Crystal, Symmetry, System, Theory, Result
full-Heusler Co2TiSi, -, "double counting: fixed, kelvin: 600", r2SCAN+DMFT at 600 K with a fixed double counting, "DMFT magnetic-ion character of the band-edge states (lesser of the two edge values, 0 if there is no gap or a broad band defines it) 0.00 %"
VPdCuP2, "Pnma, orthorhombic", -, r2SCAN+rVV10, atomic volume 13.5 Å³ per atom
HoMgPS, "P3m1, trigonal", spin polarisation off, r2SCAN+rVV10, ρ 4.58 g/cm³
Mg2Sc2Te5, P4/mmm, -, r2SCAN+rVV10, ΔHf -1.05 eV atom⁻¹